Formula	Symmetry	Theory	Result
TlPbIrO$_4$	Imma	r2SCAN meta-GGA	volume 16 Å3/atom
Sc$_3$CSe$_2$	C2/m	r2SCAN meta-GGA	Sc 3d projected DOS at the Fermi level (states/eV per Sc atom) 0.64; C 2p projected DOS at the Fermi level (states/eV per C atom) 0.050; Se 4p projected DOS at the Fermi level (states/eV per Se atom) 0.052
Li$_2$CuW$_2$O$_8$	P$\bar{1}$	r²SCAN+U	magnitude of m$_s$(Cu) with SOC 0.73 Bohr magnetons
Cs$_2$LiMnCl$_6$	C2/m	r²SCAN+U+rVV10	magnetization M 0.4 μ_B/atom